DFT results

Within PBEsol, wurtzite GaN (P63mc, no. 186) (ε_biax = +1% in the (0001) plane) is found to have a strain energy per atom of 2.881 meV per atom and an average in-plane normal stress (+ tensile, − compressive) of 4.137 GPa.

LaSO (Cmce, no. 64) (uniaxial [100] strain of -1.5%) was studied in r2SCAN, where its strain energy per atom equals 1.567 meV per atom and its applied uniaxial stress (σ > 0 for tension) equals -1.699 GPa.